compound  space group  case  method  remark  result
Ba₂AlNbO₆ (barium aluminum niobate)  P4/mmm, #123  pressurized to 7.5 GPa  DFT-r2SCAN  -  volume 12.4 A^3/atom
Cu₄S₂SeTe  P3m1, #156  -  DFT-PBEsol  -  average nearest-neighbor distance ⟨dNN⟩ 2.269 Å; a 3.667 Å; c 13.17 Å; ⟨d⟩ from the Cu site to its 4 NNs 2.337 Å
K2AgCl3  P-3m1  -  PET-MAD-S 1.6 (machine-learned potential)  -  volume 27.2 A^3/atom
Ti₂NbVO₈  C2/m, #12  pressurized to 1.5 GPa  CHGNet 0.3.0 (machine-learned potential)  -  volume 11.1 A^3/atom
BeCl2  Fm-3m  -  PET-OMAD-S+D3(BJ) (machine-learned potential)  -  ΔE relative to Ibam 981.9 meV/atom
GeSi₂O₆  C222, #21  (001) biaxial strain, ε = +1.6%  DFT-PBEsol  -  total energy per atom referenced to zero strain 2.586 meV/atom; mean in-plane stress (negative in compression) 1.862 GPa
2H-SiGe  -  -  GFN1-xTB (tight binding)  -  Voigt–Reuss–Hill shear modulus 37.79 GPa; E_Hill 97.17 GPa; elastic stiffness constant C11 132.4 GPa; elastic stiffness constant C12 52.78 GPa; elastic stiffness constant C13 39.90 GPa
CoAl  Cm  -2% biaxial strain in the (010) plane  DFT-PBEsol  doubtful  total energy per atom referenced to zero strain 9.308 meV/atom
AgInNF  R3m, #160  -  PBE+D3(BJ)  -  volume 14.7 A^3/atom
Sn₂WSiO₈  R3m, #160  -  DFT-PBEsol  -  me* 0.67 m0
SnGeSb₄Te₈  P2/m, #10  +1.5% uniaxial strain parallel to [100]  rev-vdW-DF2  doubtful: the gap is so narrow that the bands may be crossed or inverted  theoretical energy band gap 0.08 eV
SmLaRh₂Pt₂  Imm2, #44  (001)-plane biaxial strain: +3%, cell clamped out of plane  MACE-MPA-0 (machine-learned potential)  -  total energy per atom referenced to zero strain 30.59 meV/atom; mean in-plane stress (negative in compression) 7.797 GPa
AlTaO₄ (aluminum tantalate)  I4̄m2, #119  (001) biaxial strain, ε = -2%  DFT-PBE  -  total energy per atom referenced to zero strain 10.57 meV/atom; mean in-plane stress (negative in compression) -7.045 GPa
ZrNbO₄  P2₁/m, #11  pressurized to 6 GPa  DFT-PBE  doubtful  DOS within ~0.4 eV of EF 0.557 states/eV per atom
SnSi₃  P4̄m2, #115  -  DFT-r2SCAN  -  volume 23.4 A^3/atom
WVO₄  Pmma, #51  uniaxially strained by +1% along [100], zero transverse strain  DFT-PBE  -  magnetic moment 0.22 μB per atom